Task: estimate the DFT (PBEsol) result for CdGeP$_{2}$ chalcopyrite ((110) in-plane biaxial strain of -2%).
Answer: lowest zone-center optical phonon frequency (negative if imaginary) 56.51 cm⁻¹

Task: estimate the r2SCAN+D3(BJ) result for monoclinic Ga$_{2}$S$_{3}$ [C2/m, monoclinic].
Answer: lowest zone-center optical phonon frequency (negative if imaginary) 37.77 cm⁻¹

Task: estimate the DFT (PBEsol) result for BrCl5Cs2Po [I4mm] ((100) in-plane biaxial strain of +1%).
Answer: lowest zone-center optical phonon frequency (negative if imaginary) 23.31 cm⁻¹, mean high-frequency relative permittivity 3.353 and orientationally averaged refractive index in the long-wavelength limit 1.831

Task: estimate the DFT (LDA) result for tetragonal Al$_{4}$PAs$_{2}$Sb [P-4m2, tetragonal].
Answer: lowest zone-center optical phonon frequency (negative if imaginary) 64.02 cm⁻¹

Q: What does PET-MAD-S 1.6 (machine-learned potential) give for rhombohedral TlYSTe [R3m, rhombohedral]?
A: The lowest zone-center optical phonon frequency (negative if imaginary) is 45.23 cm⁻¹, the isotropic average of the lattice thermal conductivity tensor at 300 K is 1.408 W/mK, the κ$_{lat}$ ⊥ c at 300 K is 1.691 W/mK, the c-axis component of the lattice thermal conductivity tensor at 300 K is 0.843 W/mK and the lattice thermal conductivity (κ$_{xx}$ + κ$_{yy}$ + κ$_{zz}$)/3 at 300 K with one isotope per element is 1.413 W/mK.

Task: estimate the DFT (PBEsol) result for cubic AlPdRhZr [F-43m, cubic].
Answer: lowest zone-center optical phonon frequency (negative if imaginary) 95.46 cm⁻¹

Task: estimate the DFT (PBEsol) result for Cu3AlS4 [I-42m].
Answer: lowest zone-center optical phonon frequency (negative if imaginary) 93.10 cm⁻¹

Task: estimate the DFT (r2SCAN) result for Co3Si [P63/mmc].
Answer: lowest zone-center optical phonon frequency (negative if imaginary) 49.58 cm⁻¹

Q: What does DFT (PBEsol) give for BaMg2N2 [P-3m1] (at 3 GPa)?
A: The lowest zone-center optical phonon frequency (negative if imaginary) is 84.21 cm⁻¹, the isotropic average of the lattice thermal conductivity tensor at 300 K is 6.582 W/mK, the κ$_{lat}$ ⊥ c at 300 K is 7.809 W/mK, the c-axis component of the lattice thermal conductivity tensor at 300 K is 4.128 W/mK and the lattice thermal conductivity (κ$_{xx}$ + κ$_{yy}$ + κ$_{zz}$)/3 at 300 K with one isotope per element is 6.675 W/mK.

Task: estimate the hybrid DFT (HSE06) result for tetragonal Al$_{3}$CoPt$_{2}$ [P4/mmm, tetragonal].
Answer: lowest zone-center optical phonon frequency (negative if imaginary) 51.44 cm⁻¹

Task: estimate the PET-MAD-S 1.6 (machine-learned potential) result for Zr4AlAsN2 [P-6m2].
Answer: lowest zone-center optical phonon frequency (negative if imaginary) 92.96 cm⁻¹

Task: estimate the DFT (r2SCAN) result for orthorhombic AlGaAs$_{2}$ [Pmm2, orthorhombic] (cell parameters taken from GaAlP$_{2}$).
Answer: lowest zone-center optical phonon frequency (negative if imaginary) 59.65 cm⁻¹, mean high-frequency relative permittivity 9.022 and orientationally averaged refractive index in the long-wavelength limit 3.004